First-principles data

## Cr₆SbSe₅ (space group P-62m, no. 189)
r²SCAN+rVV10 results
density: 5.92 g/cm³
energy above competing phases: 59 meV/atom
cohesive energy: 3.80 eV/atom
states at Fermi level: 0.27 per eV per atom

## Sr₂ZnGeS₅ (space group C2/c, no. 15)
r2SCAN meta-GGA results
density: 3.56 g/cm³
energy above competing phases: 119 meV/atom
cohesive energy: 4.01 eV/atom

## Ti₂MnFeRuCu (space group P4/nmm, no. 129)
r2SCAN meta-GGA results
density: 7.44 g/cm³
energy above competing phases: 82 meV/atom
cohesive energy: 4.89 eV/atom
states at Fermi level: 0.51 per eV per atom

## IrSiO₄ (space group P2₁, no. 4)
r2SCAN meta-GGA results
density: 6.91 g/cm³
energy above competing phases: 78 meV/atom
cohesive energy: 5.77 eV/atom
states at Fermi level: 0.26 per eV per atom

## PbAuInO₅ (space group Pna2₁, no. 33)
r²SCAN+rVV10 results
density: 10.31 g/cm³
energy above competing phases: 54 meV/atom
cohesive energy: 3.99 eV/atom
states at Fermi level: 0.07 per eV per atom

## CuFe2GeC2O4F12 (space group Pmna)
r²SCAN+rVV10 results
density: 3.33 g/cm³
energy above competing phases: 38 meV/atom
cohesive energy: 4.69 eV/atom

## La₃Y₂Si₅ (space group C2/c, no. 15)
r2SCAN meta-GGA results
density: 5.01 g/cm³
energy above competing phases: 14 meV/atom
cohesive energy: 5.17 eV/atom
states at Fermi level: 0.65 per eV per atom

## ScAlZrSe₅ (space group Pm, no. 6)
r²SCAN+rVV10 results
density: 4.57 g/cm³
energy above competing phases: 11 meV/atom
cohesive energy: 4.94 eV/atom

## In₃C₂ (space group Pmmm, no. 47)
r2SCAN meta-GGA results
density: 6.24 g/cm³
energy above competing phases: 217 meV/atom
cohesive energy: 4.27 eV/atom
states at Fermi level: 0.30 per eV per atom

## TiW₂O₇ (space group Pbam, no. 55)
r²SCAN+U+rVV10 results
density: 7.35 g/cm³
energy above competing phases: 130 meV/atom
states at Fermi level: 0.05 per eV per atom

## Cu₂Mn₃Se₄ (space group P-43m, no. 215)
r2SCAN meta-GGA results
density: 5.20 g/cm³
energy above competing phases: 50 meV/atom
cohesive energy: 3.69 eV/atom

## Ta₃B (space group Pmc2₁, no. 26)
r2SCAN meta-GGA results
density: 15.69 g/cm³
energy above competing phases: 33 meV/atom
cohesive energy: 7.95 eV/atom
states at Fermi level: 0.64 per eV per atom

## Pt₂Cr₃Te₄ (space group P3m1, no. 156)
r2SCAN meta-GGA results
density: 7.84 g/cm³
energy above competing phases: 167 meV/atom
cohesive energy: 3.72 eV/atom
states at Fermi level: 0.26 per eV per atom

## Sr₂RhSe₃F (space group Pc, no. 7)
r2SCAN meta-GGA results
density: 5.37 g/cm³
energy above competing phases: 65 meV/atom
cohesive energy: 4.54 eV/atom

## Li₅Cd₂In₂Bi₅ (space group C2/m, no. 12)
r²SCAN+rVV10 results
density: 6.53 g/cm³
energy above competing phases: 60 meV/atom
cohesive energy: 2.32 eV/atom
states at Fermi level: 0.04 per eV per atom

## Cu₂RhO₂F (space group C2/m, no. 12)
r2SCAN meta-GGA results
density: 6.37 g/cm³
energy above competing phases: 62 meV/atom
cohesive energy: 4.23 eV/atom

## RuIr₂O₇ (space group P-1, no. 2)
r²SCAN+rVV10 results
density: 9.47 g/cm³
energy above competing phases: 30 meV/atom
cohesive energy: 5.13 eV/atom
states at Fermi level: 0.40 per eV per atom

## TiGeNbTe4 (space group P-1)
r²SCAN+rVV10 results
density: 6.51 g/cm³
energy above competing phases: 35 meV/atom
cohesive energy: 4.28 eV/atom
states at Fermi level: 0.19 per eV per atom

## YMo₅ (space group P4/mmm, no. 123)
r2SCAN meta-GGA results
density: 8.76 g/cm³
energy above competing phases: 54 meV/atom
cohesive energy: 5.33 eV/atom
states at Fermi level: 0.73 per eV per atom

## Fe4Al2GeSi (space group P1)
r2SCAN meta-GGA results
density: 6.39 g/cm³
energy above competing phases: 81 meV/atom
cohesive energy: 4.44 eV/atom
states at Fermi level: 0.43 per eV per atom

## Au4MoTe2S2 (space group P-3), no spin
r²SCAN+rVV10 results
density: 9.34 g/cm³
cohesive energy: 3.65 eV/atom

## SnS3 (space group P1)
r²SCAN+rVV10 results
density: 3.75 g/cm³
energy above competing phases: 11 meV/atom
cohesive energy: 3.55 eV/atom

## lanthanum monobismuthide (space group Fm-3m, no. 225)
r2SCAN meta-GGA results
density: 7.82 g/cm³
energy above competing phases: -269 meV/atom
cohesive energy: 4.42 eV/atom
states at Fermi level: 0.07 per eV per atom

## LiAlHO (space group Cm, no. 8)
r²SCAN+rVV10 results
density: 2.20 g/cm³
energy above competing phases: 68 meV/atom
cohesive energy: 4.22 eV/atom
states at Fermi level: 0.04 per eV per atom